PBEsol gives Si: the Si(001) surface with 2 As and 4 H added, structure 243c1c an energy change from the start of -1.85 eV.